Calculated properties

Q: What does PBEsol give for Al4InAs2Sb3 (Cm) (remark: doubtful)?
A: The mean electronic relative permittivity is 12.30 and the long-wavelength refractive index (mean over directions) is 3.508.

Task: estimate the PBEsol result for Cu4CdCaO6 (Pmm2) (-1.5% biaxial strain in the (100) plane).
Answer: density of states within about 0.4 eV of the Fermi level 0.286 states/eV per atom, energy relative to the unstrained cell 1.768 meV/atom and mean in-plane stress, positive in tension -1.601 GPa

Q: What does r²SCAN give for Sn2Cs2Cl5I (Amm2) (+2% biaxial strain in the (001) plane, other dimensions held)?
A: The lowest optical phonon at the zone centre (negative if imaginary) is -110.0 cm⁻¹.

Q: What does LDA give for GaCuMg2Se4 (I-42m)?
A: The formation energy is -0.81 eV per atom.

Task: estimate the PET-OMAD-S (machine-learned potential) result for AgLaSrSSe2 (Cmcm).
Answer: volume 25.3 Å³ per atom

Q: What does mBEEF give for RbSr2TaO5 (Immm)?
A: The volume is 16.3 Å³ per atom.

Q: What does r²SCAN give for Rb3BAs2 (C2/c) (+1.8% shear strain between [001] and [010])?
A: The lowest optical phonon at the zone centre (negative if imaginary) is 43.03 cm⁻¹, the mean electronic relative permittivity is 4.197 and the long-wavelength refractive index (mean over directions) is 2.049.

Q: What does vdW-DF-C09 give for CdCa2IBr5 (Cm)?
A: The volume is 30.1 Å³ per atom.

Q: What does r²SCAN give for CrRb2Cl4 (I4/mmm)?
A: The net magnetic moment is 0.57 μB per atom.

Q: What does PBEsol give for LaAg2Al3 (P6/mmm)?
A: The lowest optical phonon at the zone centre (negative if imaginary) is 94.27 cm⁻¹, the resistivity from phonons at 300 K (in the basal plane) is 18.32 μΩ cm, the resistivity from phonons at 300 K (along c) is 18.46 μΩ cm, the electron-phonon coupling constant λ is 0.313 and the electrons' mean free path at 300 K is 10.72 nm.

Task: estimate the r²SCAN result for Zn2HgSSe2 (Cm).
Answer: density 6.118 g/cm³, mean distance to the nearest neighbour 2.418 Å, lattice constant a 13.46 Å, lattice constant b 4.024 Å, lattice constant c 5.768 Å and β of the conventional cell 115.0 °

Q: What does PBEsol give for GaInP2 (P3m1) (-2.25% uniaxial strain along [1-100])?
A: The energy relative to the unstrained cell is 3.980 meV/atom and the uniaxial stress, positive in tension is -2.365 GPa.